Computed values

When an adsorbed Ni atom on an isolated MoS2 monolayer (2H polytype) with both in-plane lattice constants expanded by 2% is calculated with r²SCAN+rVV10, the most stable charge with Fermi level in mid gap is 0.00 e. When a silicon vacancy (V_Si) in the vicinity of the Si(001)-HfO2 interface (1.6 Å into the Si from interface 2, the lower (001) face of Si against HfO2, at a site bonded to 4 Si) is calculated with hybrid DFT (HSE06) (remark: one site in one model; includes a wider rearrangement of the stack; a charge may be bound only by the small cell; this method missed its lab check; includes rebonding), the vertical level above valence band of Si (charge -2 to -1) is 0.62 eV, the relaxation energy after the vertical transition (charge -2 to -1) is 0.40 eV and the mass-weighted displacement ΔQ between the charge states (-1/-2) is 3.7 amu^½ Å. When an O_i center in tetragonal ordered In0.5Al0.5P (P-4m2) is calculated with r²SCAN with HSE06 band edges (remark: a lower state may be missing), the transition level above valence band (0/-2) is 1.68 eV and the transition level below conduction band (0/-2) is 0.59 eV. When a C atom (in C2H3O2; bonded to 2 O and C) of reacted acetic acid (split into C2H3O2 (on Zr) and H (on O)) on hydroxylated monoclinic ZrO2(001) surface (7.5 bridging OH/nm²) (0.93 nm⁻² coverage) is calculated with r²SCAN on r²SCAN+rVV10 geometries (remark: other products may be lower), the Bader charge of C (ground state) is 1.64 e. We ran ωB97X-D3(BJ) on the ligand redistribution SnH2Cl2(g) + BH3(g) → SnH3Cl(g) + BH2Cl(g) and found that its activation entropy at 298 K and 1 bar (from separated reactants, singlet path) is -144.4 J/(mol K) and its zero-point contribution to the activation enthalpy (from separated reactants, singlet path) is 12.4 kJ/mol. When an O atom (of a hydroxyl; neighbours Ga at 2.05 Å (which has 3 O), Zn at 2.08 Å (4 O), Ga at 2.15 Å (5 O); H at 0.967 Å; 0.97 Å from the defect) at interstitial H (charge -1; as a hydroxyl; nearest metals Ga at 2.5 Å, Ga at 2.6 Å, Zn at 2.6 Å, Zn at 2.9 Å and Zn at 3.4 Å) in amorphous oxide of Ga and Zn in the atomic ratio 1:1 is calculated with LAK on r²SCAN geometries (remark: such values missed their lab check; a learned potential made the glass; metals trap two of the electrons; includes a lasting rearrangement of the glass), the quadrupole coupling C_Q of ¹⁷O is -6.92 MHz and the field-gradient asymmetry η is 0.18. When the reaction Ni(iPr-dad)2* → Ni(CH3CH(CH3)NCHCHNC(CH3)CH3)(iPr-dad)* + H* on Al/Ni-terminated NiAl(110) precovered with 7.3 CH3 per nm² (1.64 nm² cell, iPr-dad: 1,4-diisopropyl-1,4-diazabutadiene) is calculated with harmonic transition-state theory on optB88-vdW//rev-vdW-DF2 (remark: the same calculation in rev-vdW-DF2 missed its lab check on clean surfaces' barriers; the barrier may be too high, as the path starts above the reactants' lowest state; may be too fast, as any rise to the separated fragments isn't counted), the log10 of the forward rate constant in s⁻¹ (200 °C) is 0.1, the log10 of the forward rate constant in s⁻¹ (300 °C) is 2.2, the log10 of the forward rate constant in s⁻¹ (400 °C) is 3.7 and the log10 of the reaction probability per collision from the gas (300 °C, if the layer doesn't block it) is -7.6. When an Al atom (bonded to 1 O at 1.82 Å, 1 C at 2.04 Å and 2 Al at 2.49 to 2.52 Å; 1.2 Å from the defect's centre; 1.2 Å into the amorphous Al2O3 from the interface at the C face (000-1) of 4H-SiC) at an O vacancy (charge -2; 1.8 Å into the amorphous Al2O3 from the interface at the C face (000-1) of 4H-SiC) in a stack of Al2O3 film on (0001)-oriented 4H-SiC is calculated with r²SCAN ΔSCF on HSE06 geometries (remark: atoms' shifts narrowly missed their lab check; one small model of the interface; the frozen core made Al's shifts 12% off in test molecules), the core-level Al 2p binding-energy shift (relative to the same atom without the defect) is -3.41 eV. We ran transition-state theory on r²SCAN+rVV10 with PBEsol's prefactor on an isolated Au adatom at the A-type step (square microfacet) of Pd(111) (remark: this method missed its lab check on barriers; the slab's magnetism may be an artefact; the prefactor is assumed, and may be tenfold off) and found that its rate per path of descending the step by exchange (25 °C) is 7200 s⁻¹, its rate per path of descending the step by exchange (100 °C) is 330000 s⁻¹, its rate per path of descending the step by exchange (250 °C) is 2.5e+07 s⁻¹ and its rate per path of descending the step by exchange (400 °C) is 2.8e+08 s⁻¹. We ran DFT (r2SCAN) on an O atom (bonded to 1 In, 1 Ga and 1 Zn; 3.31 Å from the defect) at an O vacancy (charge 0; the missing O was bonded to 1 In, 1 Ga and 1 Zn; nearest metals Ga at 1.6 Å, Zn at 1.8 Å, In at 2.5 Å, Zn at 3.2 Å and Ga at 3.3 Å) in amorphous In-Ga-Zn-O (In:Ga:Zn = 1:2:1) (remark: not checked against measurements; a learned potential made the glass; with the core hole its sign may differ) and found that its initial-state O 1s binding-energy shift (relative to its element's mean in the defect-free film) is -0.12 eV and its initial-state O 1s binding-energy shift (relative to the same atom without the defect) is -0.07 eV. When Rh on Zn's site in MgZnSe2 (P-4m2) (an ordered alloy) is calculated with hybrid DFT (HSE06) (remark: less sure for a partly filled d or f shell; the host's gap may be too narrow), the transition level above valence band (+1/0) is 0.52 eV, the transition level below conduction band (+1/0) is 2.42 eV, the transition level above valence band (0/-1) is 2.17 eV and the transition level below conduction band (0/-1) is 0.77 eV. We ran r²SCAN molecular dynamics on the recoil ejection of WH from the surface of initially clean W(110) with 4.7 H atoms added per nm² (WH with its shared ligands kicked outward normal to the surface, its W bonded to 10 surface W and 1 surface H atoms, its H atoms making 2 bonds to surface W, W 1.11 Å under the uppermost atom, 0.85 nm², 0 K, one run at 11.4 eV recoil, fragment being the kicked atoms carrying any ligands that held on, minus any that split away) and found that its rise of the departing fragment (at 16.19 fs) is 0.55 Å, its rise of the departing fragment (at 31.59 fs) is 1.02 Å, its rise of the departing fragment (at 48.84 fs) is 1.50 Å, its rise of the departing fragment (at 70.84 fs) is 2.04 Å, its rise of the departing fragment (at 95.04 fs) is 2.52 Å and its rise of the departing fragment (at 125.43 fs) is 3.01 Å. We ran rev-vdW-DF2 on the surface reaction NH* + O* → OH* + N* on the Ir(100) surface (remark: this method missed its lab check) and found that its activation barrier from the separately adsorbed reactants is 0.46 eV. We ran DFT (r2SCAN) on an In atom (neighbours O at 2.11, 2.12, 2.16 and 2.21 Å; H at 1.92 Å; nearest metal Zn at 2.99 Å; 1.92 Å from the defect) at an O vacancy holding one H (charge 0; as H on metal; the missing O was bonded to 1 In, 1 Ga and 1 Zn; nearest metals In at 2.0 Å, Zn at 2.2 Å, Ga at 2.4 Å, Zn at 3.1 Å and Zn at 3.2 Å) in amorphous In-Ga-Zn oxide (In:Ga:Zn = 1:1:2) (remark: a learned potential made the glass; it may ionize in a larger cell; this form is never the stable one in HSE06) and found that its net s spin on the atom (in its PAW sphere) is 0.052 electrons, its net p spin on the atom (in its PAW sphere) is 0.030 electrons and its net d spin on the atom (in its PAW sphere) is 0.005 electrons. When the band of the rock of AsH2 bonded to Si (one mode per cell) at the reacting site after the step AsH3(g) → AsH2* + H* (at the two atoms of one dimer (bare Si and bare Sn)) on clean Si(001)-2×1 (2.4 nm² cell) is calculated with rev-vdW-DF2 (remark: the product may have lower forms), the harmonic wavenumber is 610 cm-1. We ran DD-RSH-CAM on interstitial Au in BN (F-43m) (remark: a lower state may be missing; spin-orbit coupling matters here, and is left out; less sure for a partly filled d or f shell; a charge may not be stable; the guest may have taken a host atom's site; this method missed its lab check) and found that its transition level above valence band (+3/+2) is 0.27 eV and its transition level below conduction band (+3/+2) is 6.27 eV. When the splitting of Si3H8* into SiH3SiH2* and SiH3* on the silicon-terminated (111) face of NiSi2 already carrying 15.6 adsorbed nickel atoms per square nanometer (A = 1.15 nm²) is calculated with harmonic transition-state theory on optB88-vdW//rev-vdW-DF2 (remark: the same calculation in rev-vdW-DF2 missed its lab check on clean surfaces' barriers; the barrier may be far too high, as the path may not begin at the reactant's lowest pose; the saddle is mainly another motion than the bond's breaking), the log10 of the backward rate constant in s⁻¹ (300 °C, per site at unit coverages) is 0.0 and the log10 of the reaction probability per collision from the gas (300 °C) is 0.0. We ran r²SCAN on r²SCAN+rVV10 geometries on an O atom (bonded to C and Si of the surface) of reacted atomic O (turned into CH3O (with CH3 from the slab, on Si)) on amorphous SiO2 terminated with 2.1 OSiMe3 and 2.1 OH per nm² (0.69 nm⁻² coverage) (remark: one small patch, and a learned potential made the glass; the surface is metastable, as it has a lower form; other products may be lower) and found that its Bader charge of O (ground state) is -1.39 e, its Bader charge of O (with the core hole, counting its charge) is -0.78 e and its adsorbate's gain of Bader electrons with the core hole (which overstates the charge transfer) is 0.39. When a Ca_Zn center in rhombohedral ZnInGaO4 (indium gallium zinc oxide) (R3m) (ordered structure, neutral charge state, defect concentration 1×10²⁰ cm⁻³) is calculated with r²SCAN + T-matrix and Boltzmann transport (remark: this method missed its lab check; the real, disordered material conducts heat much less well), the mean phonon-defect scattering rate (0.5 THz) is 0.040 ns⁻¹, the mean phonon-defect scattering rate (1 THz) is 0.61 ns⁻¹ and the mean phonon-defect scattering rate (1.5 THz) is 4.8 ns⁻¹. When an O atom (neighbours In at 2.13 Å (which has 6 O), In at 2.13 Å (4 O), In at 2.17 Å (5 O), In at 2.39 Å (6 O); 2.36 Å from the defect) at an O vacancy (charge 0; the missing O was bonded to 3 In; nearest metals In at 1.6 Å, In at 2.0 Å, In at 2.1 Å, Zn at 3.6 Å and Zn at 3.6 Å) in amorphous In-Zn oxide (In:Zn = 2:1) is calculated with LAK with a full core hole on r²SCAN geometries (remark: such values missed their lab check; a learned potential made the glass), the shift of the onset of the O K-edge absorption (relative to the same atom without the defect) is -0.94 eV and the shift of the centroid of the O K-edge absorption (relative to the same atom without the defect) is -0.30 eV. We ran DFT (r2SCAN) on an O vacancy near the interface of amorphous HfO2 on amorphous InGaZnO4 (5.6 Å into the amorphous HfO2 from interface 2, total charge +2, reaction: H in the O vacancy + H on a nearby anion → the vacancy + H2) (remark: one path at one site in one model; the H2 is bound to the site; the end is hardly a minimum; only one step of a longer route, starting from an intermediate; only H's modes are counted, with one too many at the saddle; not checked against measurements) and found that its zero-point correction to the forward barrier (with hydrogen) is -0.076 eV, its zero-point correction to the forward barrier (with deuterium) is -0.053 eV, its zero-point correction to the reverse barrier (with hydrogen) is -0.026 eV, its zero-point correction to the reverse barrier (with deuterium) is -0.019 eV, its zero-point correction to the reaction energy (with hydrogen) is -0.049 eV and its zero-point correction to the reaction energy (with deuterium) is -0.035 eV. We ran RPBE//r²SCAN+rVV10 on the reaction Al* + 3 F* + NMe3(g) → Al vacancy + AlF3(NMe3)(g) at a top Al atom (originally bonded to 3 F and 3 O) on fluorinated α-Al2O3(0001), θ(F) = 10.2 nm⁻² (rebuilt surface, 1.37 nm² simulation cell) (remark: not checked against measurements; the surface has many rebuilt forms, and lower ones may exist) and found that its overall reaction energy per atom removed is 1.27 eV. When Pbcn-phase Hf0.75Zr0.25O2 with Sc substituting 12.5% of the cations, compensated by O vacancies at 3.12% of O sites (fully relaxed Hf21Zr7Sc4O62 supercell, one special quasi-random structure) is calculated with DFT (PBEsol) (remark: not checked against measurements), the energy relative to the polar Pca21 phase is 91.9 meV per formula unit. We ran PBE0-D3(BJ)/SMD//B3LYP-D4 on the aqueous reaction of water with the SiGe model cluster Si(OH)3-Ge(GeH3)3 that breaks the Si–Ge bond (in neat water with 3 additional explicit waters, associative route) (remark: this method missed its lab check) and found that its Gibbs energy of the third intermediate relative to the separated reactants (with the bond broken and a new group on the center, 25 °C) is 29.3 kJ/mol, its Gibbs energy of the fourth transition state relative to the separated reactants (H transfer, 25 °C) is 34.8 kJ/mol and its Gibbs energy of the product complex relative to the separated reactants (25 °C) is -65.4 kJ/mol. We ran rev-vdW-DF2 on Al(C2H5)2Cl adsorbed on Al-terminated Al3Ta(110) (remark: this method missed its lab check on binding energies; some starts fell apart, so it may be short-lived) and found that its harmonic free energy of adsorption at 10 Pa (300 °C) is -0.03 eV and its harmonic free energy of adsorption at 10 Pa (400 °C) is 0.25 eV. When gaseous Mo(CO)5(py) (name: pentacarbonyl(pyridine)molybdenum) is calculated with ωB97M-V//ωB97X-D3(BJ), the C 2p share of the extra electron's orbital in the relaxed anion is 69 %, the N 2p share of the extra electron's orbital in the relaxed anion is 26 % and the root-mean-square radius of the extra electron's orbital in the relaxed anion is 2.2 Å. We ran r²SCAN+rVV10 on one Y atom on substrate-free monolayer 1H-MoTe2 with one vacant Mo site (remark: this method missed its lab check) and found that its binding energy (at its deepest site, against the free atom, positive if bound) is 8.93 eV, its energy relative to the free atom (at the transition state for passing through) is -4.29 eV, its energy relative to bulk Y (at its deepest site) is -4.59 eV, its energy relative to bulk Y (at the transition state for passing through) is 0.05 eV, its energy relative to an adatom on the pristine sheet (at its deepest site) is -6.91 eV and its energy relative to an adatom on the pristine sheet (at the transition state for passing through) is -2.27 eV. When a regular silicon–oxygen bond near the interface of SiO2 on Si0.75Ge0.25(001) strained to silicon (0.8 Å into the amorphous SiO2 from interface 1, total charge 0, reaction: Si-O + H2O → Si-OH + H-O) is calculated with DFT (r2SCAN) (remark: one path at one site in one model; the bonds that change differ from those named; only H's modes are counted, with one too many at the saddle; not checked against measurements), the zero-point correction to the forward barrier (with hydrogen) is -0.077 eV, the zero-point correction to the forward barrier (with deuterium) is -0.054 eV, the zero-point correction to the reverse barrier (with hydrogen) is -0.070 eV, the zero-point correction to the reverse barrier (with deuterium) is -0.049 eV, the zero-point correction to the reaction energy (with hydrogen) is -0.007 eV and the zero-point correction to the reaction energy (with deuterium) is -0.005 eV. When an In atom (bonded to 5 O; 3.48 Å from the defect) at an O vacancy (charge +2; the missing O was bonded to 4 In; nearest metals In at 2.3 Å, In at 2.5 Å, In at 2.6 Å, Zn at 3.2 Å and In at 3.4 Å) in amorphous In-Ga-Zn oxide (In:Ga:Zn = 4:2:3) is calculated with HSE06 on r²SCAN geometries (remark: such values missed their lab check, which had only other elements; a learned potential made the glass), the quadrupole coupling C_Q of ¹¹⁵In is 97 MHz. We ran HISS on C on La's site in hexagonal La2O3 (P-3m1) (net spin 1 μB at charge 0 and 0 μB at charge -1, in a metastable form at charge 0) (remark: it has rearranged away from the named sites; one charge is never the lowest (negative U); the host also self-traps holes; such values missed their lab check) and found that its vertical emission energy if radiative (hole capture at charge -1) is 1.08 eV and its vertical photoionization energy (hole release from charge 0) is 5.24 eV. When the reaction SiH2Cl2* → SiH2Cl* + Cl* on Si-terminated IrSi(011) (axes b < a < c) precovered with 2.5 CH2CHCH2 per nm² (A = 1.57 nm²) is calculated with rev-vdW-DF2 (remark: this method missed its lab check on clean surfaces' barriers; DFT didn't follow the whole path), the activation barrier from the adsorbed reactant is 0.43 eV, the reverse activation barrier from the separately adsorbed products is 1.97 eV and the energy of the transition state relative to the gas-phase reactant is 0.06 eV. When interstitial H near the interface of Al2O3 on cation-terminated In0.5Ga0.5As(001) (0.1 Å into the amorphous Al2O3 from interface 1, the upper cation-terminated (001) face of In0.5Ga0.5As against Al2O3, bonded to 1 O at charge +1, bonded to 1 O at charge -1) is calculated with hybrid DFT (HSE06) (remark: one site in one model; its depth differs with its charge), the net spin moment (charge state +1) is 0.00 μB, the length of the H atom's shortest bond, to O (charge state +1) is 0.994 Å and the intrinsic atomic orbital (IAO) charge of the H atom (charge state +1) is 0.37 e.